crystal, symmetry, case, theory, remark, result, experiment
Ga2AlN3, P63mc, "neutral F interstitial, 36-atom cell", DFT (PBE), -, maximum displacement of a host atom from its unrelaxed position 0.151 Å, -
AlBN2, "P3m1, #156", "neutral B-site vacancy (V_B), -1% biaxial strain in the (0001) plane, 36-atom supercell", DFT (PBEsol), "doubtful: the moment doesn't fit the electron count, so bands are partly filled on this k-mesh", net μ_spin per cell 1.202 μB; max. atomic spin moment ms 0.184 μB, -
AuP2I, Pmma, -, DFT-LDA, doubtful: it includes the strain energy of another functional's geometry, heat of formation 0.05 eV atom⁻¹, -
Sb2S2BrI, "Pmn21, #31", -, PBE+D3(BJ), -, G_VRH 13.14 GPa; Young's modulus (Voigt–Reuss–Hill average) 33.03 GPa; Poisson's ratio (Voigt–Reuss–Hill average) 0.257, -
InGa2As3, "P21, #4", "Ge-for-Ga substitution (Ge_Ga) (site 1 of 2), substitution level 1/8", PBEsol+D3(BJ), doubtful: it includes the strain energy of another functional's geometry, energy of substitution 1.12 eV, -
MoPtTe4, "P-6m2, #187", "Nb-for-Mo substitution (Nb_Mo), substitution level 1/4", rVV10, -, length of lattice vector a 3.756 Å; lattice parameter c 13.29 Å; mean dopant-site bond length (CN = 6) 2.833 Å; change in average atomic volume 0.360 %, -
TlGaTe2 (thallium gallium telluride), "I4/mcm, #140", -, r2SCAN meta-GGA, -, second-order elastic constant C44 15.18 GPa; Poisson's ratio (Voigt–Reuss–Hill average) 0.261; isotropic aggregate VP 2.546 km/s; transverse elastic wave velocity in the polycrystal 1.448 km/s; ΘD (elastic) 151.7 K, Debye temperature = 155 K (TlSe type)
Co4GeSi3, "R3, #146", "neutral Ge-site vacancy (V_Ge), 32-atom supercell, elemental reference states", WC, doubtful: it includes the strain energy of another functional's geometry, defect formation enthalpy ΔHf 1.78 eV, -
LuScPCl(11-20) slab, "R3m, #160", t_film = 7.6 Å, MACE-MPA-0 (machine-learned potential), -, surface energy 0.94 J/m2, -
InGaAs2(010) slab, "Cm, #8", t_film = 4.2 Å, DFT (PBE), -, E_vac − E_CBM 3.66 eV, -
TiBrCl3, "P1, #1", -, r2SCAN+D3(BJ), -, ⟨dNN⟩ for Br 2.417 Å, -
AsSbBr3I3, -, sheet, MS2, doubtful, VBM depth below vacuum 6.85 eV, -
Si7Ge, "Cm, #8", "neutral Ge antisite on the Si site (Ge_Si) (site 7 of 7), Si-rich environment, 32 atoms per supercell", PET-MAD-S 1.6 (machine-learned potential), -, defect formation enthalpy ΔHf -0.13 eV, -
AlCu, P-6m2, "(11-20) surface, 11.0 Å film", PET-OMAD-S (machine-learned potential), -, surface energy 1.23 J/m2, -
TaNbC2(11-20) slab, "P-6m2, #187", t_film = 4.6 Å, DFT (PBEsol), -, work function 3.59 eV, -
K3NaSe2, P-4m2, -, DFT (PBE), -, G_VRH 6.86 GPa; Young's modulus (Voigt–Reuss–Hill average) 18.21 GPa; frequency of the highest optical mode at Γ in the computed cell 164.3 cm^-1; ΔH_mix relative to K2Se (Fm-3m) and Na2Se (Fm-3m) 31.32 meV/atom, -
Sr2ZrSnO6, "I4/m, #87", "neutral Zr antisite on the Sr site (Zr_Sr), supercell of 30 atoms", DFT (PBE), "doubtful: the moment doesn't fit the electron count, so bands are partly filled on this k-mesh", calculated maximum bandgap in the neighbourhood of the Fermi energy 3.400 eV; calculated energy gap between occupied and unoccupied states 0.000 eV, -
Na3Cl2I(11-20) slab, "P-3m1, #164", t_film = 8.5 Å, vdW-DF2, -, E_vac − E_CBM 2.49 eV, -
ZnTe, F-43m, "Se substituting for Te, 1 in 16", DFT-LDA, doubtful: it includes the strain energy of another functional's geometry, energy of substitution -0.41 eV, -
NdB6 (neodymium hexaboride), "Pm-3m, #221", "neutral Nd-site vacancy (V_Nd), supercell of 28 atoms", DFT (PBEsol), doubtful, electronic density of states near the Fermi level (within about 0.4 eV) 0.725 states/eV per atom, -
InBP2, "P3m1, #156", "neutral P-site vacancy (V_P) (4-fold site), supercell of 36 atoms", r2SCAN meta-GGA, -, electronic density of states near the Fermi level (within about 0.4 eV) 0.112 states/eV per atom, -
WMoS3Te, P3m1, -, PBE0, -, calculated maximum bandgap in the neighbourhood of the Fermi energy 1.640 eV; calculated energy gap between occupied and unoccupied states 1.640 eV, -
TaW, Cmmm, -, r2SCAN meta-GGA, -, cell volume per atom 16.8 Å^3/atom, -
TaNbO5, P21/m, "(010) surface, 9.6 Å film", DFT (PBEsol), -, surface energy 0.80 J/m2, -